We ran r²SCAN+U on CsK<sub>2</sub>PuCl<sub>6</sub> in R3, rhombohedral and found that its band centre from the valence band top (filled shells, Pu 5f) is -0.55 eV, its electrons per atom (filled shells, Cl 3p) is 5.6 and its band centre from the valence band top (filled shells, Cl 3p) is -2.55 eV.
We ran r²SCAN+rVV10 on CsZnCmS<sub>3</sub> in Cmcm, orthorhombic and found that its band centre from the valence band top (filled shells, Cm 5f) is -1.92 eV, its electrons per atom (filled shells, S 3p) is 4.9 and its band centre from the valence band top (filled shells, S 3p) is -1.75 eV.
We ran r²SCAN+rVV10 on CmH<sub>2</sub>I in R-3m, rhombohedral and found that its band centre from the valence band top (filled shells, I 5p) is -2.43 eV.
When BaLaAuTe<sub>3</sub> in Pnma, orthorhombic is calculated with r²SCAN+rVV10, the band centre from the valence band top (filled shells, Au 5d) is -4.17 eV, the electrons per atom (filled shells, Te 5s) is 1.8, the band centre from the valence band top (filled shells, Te 5s) is -10.62 eV, the electrons per atom (filled shells, Te 5p) is 4.8 and the band centre from the valence band top (filled shells, Te 5p) is -2.05 eV.
When ε-GaTe in P-6m2, hexagonal is calculated with r²SCAN+rVV10, the band centre from the valence band top (filled shells, Te 5p) is -3.16 eV.
When NiIn<sub>2</sub>Se<sub>4</sub> in P1, triclinic is calculated with r²SCAN+rVV10, the band centre from the valence band top (filled shells, Se 4p) is -2.80 eV.
When Rb<sub>2</sub>Ag<sub>2</sub>NpTe<sub>4</sub> in C2/m, monoclinic is calculated with r²SCAN+rVV10, the band centre from the valence band top (filled shells, Np 5f) is -1.22 eV, the electrons per atom (filled shells, Te 5s) is 1.7, the band centre from the valence band top (filled shells, Te 5s) is -10.63 eV, the electrons per atom (filled shells, Te 5p) is 4.7 and the band centre from the valence band top (filled shells, Te 5p) is -2.09 eV.
We ran r²SCAN+rVV10 on K<sub>2</sub>Pu<sub>2</sub>SnS<sub>6</sub> in C2/m, monoclinic and found that its band centre from the valence band top (filled shells, Sn 5s) is -8.41 eV, its electrons per atom (filled shells, Sn 5p) is 1.9, its electrons per atom (filled shells, S 3p) is 4.7 and its band centre from the valence band top (filled shells, S 3p) is -2.86 eV.
When K<sub>2</sub>BaNp<sub>2</sub>S<sub>7</sub> in I4/mmm, tetragonal is calculated with r²SCAN+rVV10, the band centre from the valence band top (filled shells, Np 5f) is -1.41 eV, the electrons per atom (filled shells, S 3p) is 4.6 and the band centre from the valence band top (filled shells, S 3p) is -2.23 eV.
When AgIn<sub>2</sub>SbTe<sub>2</sub> in Cmc2<sub>1</sub>, orthorhombic is calculated with r²SCAN+rVV10, the band centre from the valence band top (filled shells, Sb 5s) is -9.13 eV, the electrons per atom (filled shells, Sb 5p) is 3.7, the band centre from the valence band top (filled shells, Sb 5p) is -2.31 eV, the electrons per atom (filled shells, Te 5s) is 1.7, the band centre from the valence band top (filled shells, Te 5s) is -11.83 eV and the electrons per atom (filled shells, Te 5p) is 4.4.
When Na<sub>3</sub>Ba<sub>2</sub>EuBiSb<sub>2</sub> in Amm2, orthorhombic is calculated with r²SCAN+rVV10, the band centre from the valence band top (filled shells, Sb 5p) is -1.90 eV.
When TlCdTeCl in P3m1 is calculated with r²SCAN+rVV10, the band centre from the valence band top (filled shells, Te 5s) is -10.32 eV, the electrons per atom (filled shells, Te 5p) is 4.9, the band centre from the valence band top (filled shells, Te 5p) is -1.48 eV, the electrons per atom (filled shells, Cl 3p) is 5.5 and the band centre from the valence band top (filled shells, Cl 3p) is -2.94 eV.
We ran r²SCAN+rVV10 on CeAg2HgCl8 in P2/m, No. 10 and found that its band centre from the valence band top (filled shells, Hg 5d) is -5.89 eV, its electrons per atom (filled shells, Cl 3p) is 5.4 and its band centre from the valence band top (filled shells, Cl 3p) is -2.48 eV.
When La<sub>2</sub>CdCl<sub>8</sub> in C2/m, monoclinic is calculated with r²SCAN+rVV10, the band centre from the valence band top (filled shells, Cl 3p) is -1.58 eV.
When KSbS<sub>2</sub> in C2/c, monoclinic is calculated with r²SCAN+rVV10, the band centre from the valence band top (filled shells, S 3p) is -2.20 eV.
We ran r²SCAN+U on Cs<sub>3</sub>Li<sub>2</sub>CeBr<sub>8</sub> in P-3m1, trigonal and found that its band centre from the valence band top (filled shells, Br 4p) is -1.96 eV.
When Rb3Pb2SnCl9 in P-3m1 is calculated with r²SCAN+rVV10, the band centre from the valence band top (filled shells, Sn 5s) is -5.40 eV, the electrons per atom (filled shells, Sn 5p) is 1.4, the electrons per atom (filled shells, Cl 3p) is 5.6 and the band centre from the valence band top (filled shells, Cl 3p) is -3.65 eV.
When Rb<sub>2</sub>BiScTe<sub>4</sub> in P2/m, monoclinic is calculated with r²SCAN+rVV10, the band centre from the valence band top (filled shells, Sc 3d) is -1.58 eV, the electrons per atom (filled shells, Te 5s) is 1.8, the band centre from the valence band top (filled shells, Te 5s) is -10.04 eV, the electrons per atom (filled shells, Te 5p) is 4.8 and the band centre from the valence band top (filled shells, Te 5p) is -1.55 eV.
We ran r²SCAN+rVV10 on Cd<sub>2</sub>GeI<sub>6</sub> in R-3m, rhombohedral and found that its band centre from the valence band top (filled shells, I 5p) is -2.02 eV.
When Rb<sub>3</sub>KW<sub>2</sub>S<sub>8</sub> in P-3m1, trigonal is calculated with r²SCAN+rVV10, the band centre from the valence band top (filled shells, S 3p) is -1.71 eV.
When BaPbCdBr<sub>6</sub> in P-31c, trigonal is calculated with r²SCAN+rVV10, the band centre from the valence band top (filled shells, Cd 4d) is -7.23 eV, the electrons per atom (filled shells, Br 4p) is 5.6 and the band centre from the valence band top (filled shells, Br 4p) is -1.42 eV.
We ran r²SCAN+U+rVV10 on TlMgVBr6 in C2 and found that its band centre from the valence band top (filled shells, Br 4p) is -2.01 eV.
When Li<sub>3</sub>CeSb<sub>2</sub> in P-3m1, trigonal is calculated with DFT (r2SCAN), the band centre from the valence band top (filled shells, Sb 5p) is -1.89 eV.
We ran r²SCAN+rVV10 on MnGa<sub>2</sub>Te<sub>3</sub>S in P1, triclinic and found that its band centre from the valence band top (filled shells, Te 5s) is -10.79 eV, its electrons per atom (filled shells, Te 5p) is 4.4, its band centre from the valence band top (filled shells, Te 5p) is -2.21 eV, its electrons per atom (filled shells, S 3p) is 4.7 and its band centre from the valence band top (filled shells, S 3p) is -3.22 eV.